Computed values

Within optB86b-vdW, a (001)-oriented film of Cu6Ni (roughly 8 Å in thickness, a {311} face of the cubic parent, outermost copper substituted with ruthenium) is found to have a magnetic moment per atom of 0.18 Bohr magnetons per atom.
The (11-20) facet of NiAs-type zirconium monotelluride [P6_3/mmc] (3.7 Å thin film) was studied in PBEsol, where its vacuum work function equals 3.92 eV.